First-principles data

Ni2HfGe2 [I4/mmm] by rev-vdW-DF2 → near-Fermi-level density of states (DOS, window half-width ≈ 0.4 eV) 0.601 states/eV per atom
Ge2Si3C2 [Cm], neutral Ge vacancy (site 3 of 4), 42-atom cell by DFT-r2SCAN → near-Fermi-level density of states (DOS, window half-width ≈ 0.4 eV) 0.203 states/eV per atom
CaSn2P2 [R-3m] by r2SCAN+rVV10 → near-Fermi-level density of states (DOS, window half-width ≈ 0.4 eV) 0.118 states/eV per atom
CaRuPd2Ga4 [R-3m] by DFT-HSE06 → near-Fermi-level density of states (DOS, window half-width ≈ 0.4 eV) 0.299 states/eV per atom
TiAl3 [I4/mmm], Nb-on-Al substitution (site 3 of 5), 4.17% Nb-doped by DFT-r2SCAN → near-Fermi-level density of states (DOS, window half-width ≈ 0.4 eV) 0.392 states/eV per atom
Mg4RhAu2Ag [R-3m], neutral Rh-on-Mg antisite defect (next to 3 Ag, 4 Au, 6 Mg and 1 Rh), 32 atoms/cell by BEEF-vdW → near-Fermi-level density of states (DOS, window half-width ≈ 0.4 eV) 0.394 states/eV per atom
CrNi6Sb [P4/mmm] by DFT-r2SCAN → near-Fermi-level density of states (DOS, window half-width ≈ 0.4 eV) 0.988 states/eV per atom, spin polarization P close to the Fermi level 29.26 %, maximum atom-resolved spin moment 2.596 μ_B
CaZr3N4 [P6_3/mmc], Hf-on-Zr substitution (site 2 of 2), site fraction 1/18 by DFT-PBEsol → near-Fermi-level density of states (DOS, window half-width ≈ 0.4 eV) 0.249 states/eV per atom
ScNiAl [P31m], neutral vacant Ni site (9-fold site), 27 atoms/cell by rev-vdW-DF2 → near-Fermi-level density of states (DOS, window half-width ≈ 0.4 eV) 0.716 states/eV per atom
In5GaS8 [I-4] by DFT-HSE06 → near-Fermi-level density of states (DOS, window half-width ≈ 0.4 eV) 0.208 states/eV per atom
Ta3WCu4Al4 [Cm], neutral Cu-on-Al antisite defect (next to 2 Al, 4 Cu and 6 Ta), 36 atoms/cell by r2SCAN+SOC (remark: doubtful: the average over energy may be far from the value at the Fermi level itself, and can even change the other way) → near-Fermi-level density of states (DOS, window half-width ≈ 0.4 eV) 0.488 states/eV per atom
Sc10Ge3As3 [P-62m], neutral Ge-on-As antisite defect, 32 atoms/cell by DFT-PBEsol → near-Fermi-level density of states (DOS, window half-width ≈ 0.4 eV) 0.737 states/eV per atom